Simulation summary

RbIBr6 in R-3m; LAK (remark: doubtful: it relaxed to a cell whose proportions differ from the given one's by over 8%); ΔE<sub>f</sub>: -0.71 eV per atom
LuVNO in P4/mmm, (001) biaxial strain, ε = +4.5%; DFT-PBEsol; magnetic moment: 0.00 μB/atom